Relaxed structures from a DFT study of N on P's site at the P core of the 30° Shockley partial in InP (F-43m)

They can include metastable forms and reference structures, such as a clean host or a free molecule. Learned potentials proposed many of the starting structures, and made any amorphous part.

The defect in the dipole's cell (In288NP287, charge +2), relaxed in r2SCAN:
576
Lattice="22.3452 -20.4671 0.9988 21.172 20.4671 -0.9253 0 0 16.707" pbc="T T T"
P 13.007 9.78 -0.401
P 27.545 9.816 -0.255
In 15.435 10.624 -0.278
In 29.942 10.715 -0.341
P 15.467 13.193 -0.259
P 17.885 6.367 -0.224
P 25.152 6.388 -0.189
In 20.303 7.215 -0.188
In 27.552 7.258 -0.247
P 20.282 9.773 -0.207
In 22.695 10.622 -0.202
P 22.7 13.179 -0.167
In 17.895 14.038 -0.18
In 25.107 14.03 -0.2
P 22.81 2.969 -0.1
In 17.945 3.809 -0.15
In 25.209 3.833 -0.123
P 17.97 16.601 -0.093
P 25.147 16.584 -0.118
In 20.401 17.467 -0.068
In 15.81 0.384 0.038
In 22.935 0.415 0.036
P 13.474 -0.575 0.138
In 20.684 -2.985 0.176
In 13.243 -3.161 0.317
In 27.988 -2.994 0.251
P 30.527 -7.24 0.399
P 32.97 -3.755 0.388
In 32.946 -6.349 0.493
In 11.175 -6.21 0.484
N 11.183 -4.006 0.473
P 8.797 -7.199 0.618
In 6.371 -3.033 0.741
In 35.416 -2.968 0.83
P 6.404 -0.467 0.872
In 4.074 0.46 0.988
P 42.945 -0.439 1.084
In 40.554 0.43 1.14
P 35.647 -0.413 1.233
P 4.416 2.994 1.24
In 6.875 3.805 1.303
P 6.927 6.367 1.421
In 35.958 3.934 1.5
P 35.971 6.473 1.547
P 10.01 -0.709 1.621
In 9.361 7.19 1.62
P 11.891 2.905 1.72
P 33.546 3.16 1.717
In 31.14 7.313 1.702
P 31.131 9.855 1.729
In 11.795 10.654 1.668
In 14.299 3.812 1.848
P 14.244 6.371 1.766
P 28.762 6.405 1.834
P 16.653 9.782 1.821
In 26.314 10.631 1.839
In 28.801 3.852 1.901
P 21.523 6.373 1.908
In 16.666 7.221 1.852
In 23.931 7.224 1.899
P 23.908 9.779 1.883
In 19.074 10.628 1.878
P 19.094 13.189 1.911
P 26.31 13.183 1.873
In 21.511 14.041 1.93
P 19.176 2.967 1.959
P 26.42 2.971 1.969
In 21.587 3.818 1.977
P 21.577 16.6 2.018
In 23.993 17.463 1.994
P 31.309 -0.452 2.077
P 24.174 -0.445 2.123
In 12.252 0.395 2.138
In 19.334 0.418 2.139
In 26.565 0.419 2.096
In 33.545 0.68 2.138
In 21.946 -16.618 2.238
P 16.93 -0.432 2.189
P 19.531 -17.48 2.28
P 22.007 -14.061 2.329
In 24.427 -13.214 2.338
In 21.993 -6.393 2.341
P 21.917 -3.838 2.266
In 10.114 -3.223 2.264
In 17.026 -2.984 2.268
In 24.33 -2.997 2.279
In 17.213 -13.173 2.388
P 24.446 -10.654 2.372
P 17.203 -10.625 2.421
In 19.614 -9.786 2.373
In 26.868 -9.816 2.42
P 26.857 -7.253 2.391
P 19.581 -7.233 2.357
P 14.613 -3.854 2.371
P 29.235 -3.841 2.371
In 31.659 -2.989 2.426
In 12.351 -9.737 2.529
In 14.746 -6.4 2.455
In 29.278 -6.409 2.468
P 31.727 -10.698 2.566
P 12.321 -7.174 2.555
P 34.164 -7.231 2.606
In 7.533 -6.433 2.707
P 7.659 -3.893 2.735
In 36.6 -6.416 2.82
In 7.85 0.38 2.802
P 36.662 -3.847 2.901
In 39.114 -3.015 3.002
P 2.971 -0.443 3.091
In 0.584 0.434 3.145
P 39.361 -0.459 3.218
In 37 0.423 3.295
P 8.149 2.893 3.372
P 37.112 2.989 3.55
In 34.768 7.32 3.644
In 10.596 3.711 3.748
P 10.586 6.297 3.73
In 32.34 4.016 3.81
P 32.346 6.533 3.794
In 13.002 7.201 3.837
P 13.008 9.778 3.776
In 29.921 10.665 3.835
In 27.547 7.244 3.927
P 27.523 9.795 3.921
In 15.432 10.628 3.9
P 15.459 13.197 3.921
P 15.525 2.966 3.975
P 30.016 2.989 3.981
In 17.95 3.815 4.032
P 17.888 6.373 3.953
P 25.149 6.378 3.986
In 20.305 7.222 3.99
P 20.289 9.781 3.967
In 22.703 10.634 3.973
P 22.721 13.194 4.007
In 17.887 14.036 4.002
In 25.132 14.053 3.974
P 25.232 16.614 4.04
P 22.811 2.966 4.073
In 25.207 3.824 4.052
P 17.951 16.599 4.097
In 20.379 17.46 4.116
P 27.732 -0.458 4.22
P 20.578 -0.439 4.214
In 15.654 0.422 4.245
In 22.972 0.415 4.205
In 30.092 0.428 4.16
P 23.133 -17.477 4.325
In 25.56 -16.62 4.333
In 20.685 -2.992 4.339
In 18.345 -16.608 4.381
P 25.63 -14.063 4.431
In 20.806 -13.201 4.424
P 23.206 -7.243 4.437
In 18.372 -6.386 4.445
P 25.559 -3.85 4.386
P 18.272 -3.835 4.354
In 27.976 -3.007 4.433
P 13.221 -0.445 4.372
P 18.392 -14.052 4.464
In 28.058 -13.225 4.499
P 28.09 -10.66 4.519
P 20.814 -10.644 4.46
In 15.997 -9.788 4.519
In 23.23 -9.801 4.457
P 15.971 -7.242 4.519
In 25.625 -6.409 4.467
In 13.472 -2.999 4.487
P 13.581 -10.604 4.588
In 30.517 -9.815 4.634
P 30.528 -7.236 4.575
P 11.058 -3.781 4.614
P 32.984 -3.757 4.565
In 11.12 -6.358 4.672
In 32.95 -6.351 4.67
P 8.735 -7.256 4.79
In 6.494 -3.013 4.87
In 35.445 -3.002 4.993
P 6.742 -0.451 4.993
In 4.297 0.418 5.125
P 42.879 -0.446 5.278
In 40.5 0.436 5.348
In 33.546 0.674 5.324
P 35.785 -0.46 5.386
P 4.452 2.973 5.404
In 6.895 3.798 5.453
In 35.969 3.936 5.648
P 6.937 6.364 5.581
P 35.969 6.477 5.72
In 9.367 7.193 5.787
In 11.797 10.658 5.845
P 11.845 2.883 5.928
P 33.566 3.138 5.855
P 14.232 6.357 5.949
In 31.133 7.305 5.907
P 31.129 9.841 5.913
In 14.276 3.793 6.038
P 28.754 6.398 6.012
In 16.659 7.214 6.029
P 16.652 9.777 5.995
In 26.306 10.623 6.017
P 19.189 2.975 6.133
P 26.413 2.966 6.147
In 28.794 3.848 6.056
P 21.525 6.375 6.083
In 23.933 7.223 6.072
P 23.902 9.776 6.06
In 19.074 10.625 6.053
P 19.1 13.186 6.084
P 26.302 13.174 6.055
In 21.517 14.042 6.1
In 24.014 17.473 6.141
P 31.434 -0.407 6.227
In 21.597 3.822 6.152
P 21.596 16.602 6.179
P 16.969 -0.436 6.287
P 24.157 -0.448 6.319
In 19.361 0.426 6.276
In 26.545 0.415 6.303
In 21.935 -16.612 6.42
P 21.906 -3.838 6.443
P 19.518 -17.476 6.462
P 22.001 -14.056 6.508
In 24.419 -13.203 6.516
P 24.445 -10.645 6.549
P 19.576 -7.23 6.539
In 21.989 -6.393 6.522
P 14.709 -3.856 6.543
P 29.249 -3.828 6.545
In 17.098 -2.987 6.455
In 24.322 -3.001 6.457
In 17.213 -13.173 6.565
P 17.199 -10.625 6.604
In 19.61 -9.784 6.552
In 26.869 -9.809 6.599
P 26.862 -7.244 6.567
In 14.757 -6.407 6.606
In 29.285 -6.398 6.644
In 31.673 -2.954 6.592
In 12.108 0.4 6.563
P 31.73 -10.696 6.739
In 12.372 -9.812 6.697
P 12.359 -7.27 6.699
P 34.164 -7.229 6.786
In 7.531 -6.457 6.899
In 9.935 -3.106 6.879
In 36.597 -6.409 7.005
P 7.54 -3.913 6.987
P 36.651 -3.838 7.101
In 39.098 -2.997 7.19
P 3.007 -0.431 7.181
In 7.69 0.439 7.226
In 0.613 0.434 7.265
P 39.28 -0.435 7.425
In 36.904 0.49 7.531
P 8.096 2.958 7.577
P 9.939 -0.638 7.736
P 37.092 3.035 7.738
In 34.764 7.303 7.833
In 10.565 3.738 7.944
P 10.578 6.317 7.909
In 32.347 3.916 7.969
P 32.359 6.46 7.967
In 12.999 7.209 8.014
P 13.01 9.785 7.952
In 29.906 10.645 8.012
P 15.557 2.975 8.148
P 17.895 6.388 8.13
In 27.538 7.229 8.107
P 20.286 9.783 8.146
P 27.512 9.779 8.099
In 15.437 10.628 8.075
P 15.47 13.196 8.094
P 29.996 3.003 8.154
In 17.968 3.837 8.204
In 25.205 3.822 8.231
P 25.139 6.374 8.165
In 20.313 7.227 8.166
In 22.698 10.628 8.152
P 22.704 13.185 8.187
In 17.898 14.041 8.173
In 25.111 14.034 8.152
P 25.147 16.588 8.233
In 30.179 0.467 8.287
P 22.807 2.965 8.254
P 17.979 16.604 8.26
In 20.414 17.467 8.287
P 20.536 -0.434 8.401
P 27.801 -0.444 8.383
In 15.862 0.442 8.393
In 22.937 0.413 8.39
P 23.144 -17.478 8.49
In 25.571 -16.62 8.491
In 20.697 -2.986 8.529
P 13.525 -0.479 8.495
In 18.341 -16.603 8.565
P 25.634 -14.063 8.595
P 18.39 -14.048 8.645
In 20.804 -13.198 8.604
P 20.814 -10.641 8.637
In 23.231 -9.798 8.636
P 23.21 -7.24 8.614
In 18.363 -6.385 8.628
In 25.629 -6.403 8.643
P 18.291 -3.83 8.562
P 25.563 -3.843 8.562
In 27.982 -2.996 8.604
In 28.065 -13.235 8.665
P 28.092 -10.666 8.693
In 15.986 -9.785 8.701
P 15.955 -7.233 8.699
P 32.97 -3.754 8.741
In 13.547 -3.032 8.653
P 13.573 -10.616 8.795
In 30.518 -9.818 8.809
P 30.526 -7.239 8.752
In 11.174 -6.558 8.836
In 32.946 -6.348 8.846
P 11.223 -4.044 8.841
P 8.739 -7.285 8.971
In 6.364 -3.009 9.086
In 35.416 -2.966 9.183
P 6.399 -0.448 9.222
In 4.066 0.463 9.341
P 42.947 -0.438 9.437
In 40.555 0.43 9.493
P 35.646 -0.411 9.586
P 4.411 2.997 9.593
In 6.865 3.825 9.655
P 6.924 6.381 9.774
In 35.956 3.939 9.86
P 35.966 6.478 9.915
P 9.982 -0.647 9.982
In 9.362 7.194 9.974
In 11.797 10.656 10.023
P 11.895 2.918 10.073
P 33.544 3.161 10.074
P 14.246 6.381 10.121
In 31.138 7.297 10.059
P 31.131 9.835 10.084
In 14.304 3.823 10.202
P 28.758 6.394 10.189
In 16.669 7.228 10.207
P 16.656 9.788 10.176
P 23.904 9.779 10.238
In 19.077 10.632 10.233
In 26.309 10.628 10.195
P 26.309 13.181 10.227
P 19.183 2.974 10.314
P 26.418 2.966 10.324
In 21.592 3.821 10.332
In 28.8 3.843 10.256
P 21.523 6.375 10.262
In 23.931 7.224 10.254
P 19.098 13.193 10.265
In 21.515 14.044 10.284
P 31.309 -0.451 10.432
P 21.591 16.603 10.376
In 24.012 17.464 10.359
P 16.948 -0.428 10.544
P 24.172 -0.447 10.479
In 12.247 0.408 10.497
In 19.347 0.426 10.497
In 26.564 0.415 10.451
In 33.544 0.681 10.496
P 19.531 -17.48 10.633
In 21.947 -16.617 10.591
P 21.912 -3.837 10.631
In 24.327 -2.999 10.637
P 22.007 -14.06 10.681
In 17.21 -13.172 10.745
In 24.427 -13.214 10.691
P 24.445 -10.654 10.724
In 19.61 -9.784 10.729
P 26.856 -7.253 10.744
P 19.58 -7.231 10.715
In 21.992 -6.392 10.697
P 29.232 -3.841 10.723
In 17.099 -2.98 10.658
P 17.198 -10.624 10.781
In 26.868 -9.817 10.773
In 14.752 -6.4 10.8
In 29.277 -6.409 10.821
P 14.706 -3.847 10.766
In 31.657 -2.989 10.779
P 31.728 -10.694 10.919
In 12.373 -9.806 10.918
In 9.972 -3.106 10.856
P 12.356 -7.262 10.957
P 34.165 -7.229 10.96
In 7.538 -6.443 11.07
P 7.572 -3.893 11.128
In 36.601 -6.415 11.173
In 7.834 0.422 11.152
P 36.665 -3.846 11.254
In 39.117 -3.015 11.354
P 2.974 -0.442 11.448
In 0.585 0.433 11.5
P 39.362 -0.459 11.571
In 37.001 0.422 11.648
P 8.139 2.921 11.727
P 37.113 2.988 11.905
In 34.768 7.322 12.024
In 10.595 3.715 12.101
P 10.586 6.301 12.085
P 13.008 9.779 12.131
In 32.341 4.017 12.169
P 32.346 6.534 12.155
In 13.002 7.202 12.193
In 29.922 10.664 12.183
P 15.524 2.965 12.327
P 30.016 2.99 12.339
P 17.887 6.373 12.308
P 25.149 6.378 12.341
In 20.305 7.222 12.345
In 27.547 7.244 12.28
P 20.289 9.781 12.323
P 27.524 9.794 12.274
In 15.433 10.629 12.255
In 22.703 10.634 12.33
P 15.459 13.198 12.275
In 25.133 14.054 12.329
P 22.811 2.966 12.43
In 17.949 3.814 12.386
In 25.207 3.824 12.407
P 22.722 13.195 12.363
In 17.887 14.036 12.356
P 25.239 16.614 12.422
In 30.093 0.428 12.516
P 17.954 16.598 12.45
In 20.381 17.459 12.469
P 27.733 -0.458 12.576
P 20.58 -0.44 12.574
In 15.652 0.42 12.59
In 22.973 0.415 12.562
P 23.133 -17.477 12.678
In 18.346 -16.609 12.735
In 25.559 -16.618 12.689
P 25.56 -3.851 12.742
In 20.692 -2.992 12.716
P 13.218 -0.448 12.719
P 18.393 -14.052 12.819
P 25.63 -14.062 12.785
In 20.807 -13.201 12.777
P 20.814 -10.644 12.813
In 23.231 -9.801 12.81
P 23.206 -7.243 12.792
In 18.374 -6.386 12.807
In 25.626 -6.41 12.822
P 18.281 -3.835 12.761
In 13.473 -3.002 12.836
In 27.976 -3.007 12.788
In 28.058 -13.224 12.857
P 28.09 -10.659 12.874
In 15.996 -9.784 12.881
P 15.972 -7.238 12.874
P 30.528 -7.236 12.929
P 32.983 -3.756 12.917
P 13.582 -10.602 13.001
In 30.517 -9.814 12.988
In 11.12 -6.355 13.019
In 32.949 -6.351 13.023
P 8.737 -7.257 13.15
P 11.062 -3.777 13.097
In 6.501 -3.009 13.284
In 35.445 -3.003 13.344
P 6.744 -0.448 13.346
In 4.298 0.419 13.485
P 42.882 -0.446 13.633
P 35.785 -0.461 13.738
In 40.501 0.435 13.702
In 33.547 0.674 13.679
P 4.451 2.973 13.759
In 6.895 3.795 13.821
P 6.936 6.361 13.941
In 35.972 3.932 14.007
P 35.975 6.471 14.087
In 9.366 7.192 14.143
P 33.568 3.138 14.211
In 11.796 10.657 14.199
P 11.841 2.87 14.28
P 14.23 6.348 14.303
In 31.137 7.322 14.264
P 16.65 9.772 14.35
P 31.13 9.862 14.269
In 14.269 3.781 14.392
In 28.796 3.857 14.412
P 21.524 6.372 14.437
P 28.759 6.409 14.367
In 16.655 7.208 14.383
In 23.932 7.222 14.428
P 23.905 9.776 14.415
In 19.072 10.621 14.408
In 26.311 10.623 14.373
P 19.098 13.183 14.438
P 26.3 13.174 14.41
P 19.182 2.967 14.488
P 26.416 2.971 14.502
In 21.591 3.818 14.507
In 21.515 14.04 14.455
P 21.588 16.6 14.537
In 24.004 17.471 14.505
P 16.953 -0.445 14.639
P 31.435 -0.406 14.582
In 19.349 0.417 14.632
P 24.16 -0.446 14.675
In 26.547 0.42 14.658
P 19.52 -17.477 14.815
In 21.936 -16.613 14.773
P 21.916 -3.839 14.811
In 17.035 -2.992 14.841
In 24.329 -2.999 14.816
P 22.003 -14.057 14.86
In 17.216 -13.172 14.921
In 24.421 -13.203 14.871
P 24.446 -10.646 14.902
In 19.615 -9.786 14.908
P 19.579 -7.233 14.898
P 26.864 -7.245 14.921
In 21.992 -6.394 14.878
P 14.622 -3.85 14.948
P 29.252 -3.827 14.899
In 31.674 -2.954 14.945
In 12.103 0.384 14.917
P 17.203 -10.624 14.962
In 26.87 -9.809 14.954
In 14.752 -6.394 14.951
In 29.286 -6.398 14.998
P 31.729 -10.696 15.094
In 12.353 -9.736 15.088
P 12.33 -7.175 15.103
P 34.163 -7.229 15.139
In 7.525 -6.457 15.262
In 36.597 -6.41 15.359
P 7.61 -3.918 15.382
P 36.649 -3.839 15.454
In 10.061 -3.214 15.452
In 39.096 -2.999 15.541
P 3.008 -0.433 15.539
In 0.614 0.434 15.621
In 7.704 0.399 15.582
P 39.282 -0.438 15.777
In 36.906 0.484 15.883
P 8.105 2.927 15.932
P 9.957 -0.694 16.091
P 37.097 3.027 16.091
In 34.761 7.32 16.186
In 10.566 3.731 16.296
In 32.349 3.923 16.322
P 10.576 6.311 16.263
P 32.36 6.468 16.321
In 12.997 7.204 16.368
P 15.532 2.931 16.502
P 29.998 3.009 16.507
In 30.181 0.471 16.64
P 27.804 -0.441 16.737
P 23.144 -17.478 16.845
In 25.571 -16.622 16.847
P 20.532 -0.433 16.755
In 18.344 -16.605 16.918
P 18.274 -3.834 16.916
P 25.572 -3.843 16.917
P 18.395 -14.05 16.997
P 25.634 -14.064 16.951
In 20.808 -13.2 16.957
In 28.066 -13.238 17.024
P 28.092 -10.669 17.048
P 20.819 -10.644 16.991
In 23.235 -9.8 16.99
P 23.215 -7.242 16.969
In 18.356 -6.389 16.982
In 25.632 -6.402 16.997
P 13.572 -10.595 17.149
In 15.989 -9.775 17.054
P 15.946 -7.225 17.051
In 30.517 -9.819 17.163
